Simulation summary

Compound & Space group & Method & Remark & Density of states within about 0.2 eV of the Fermi level [states/eV per atom] \\
\hline
NaBaSnBiO6 & F-43m & r²SCAN & doubtful & 0.067 \\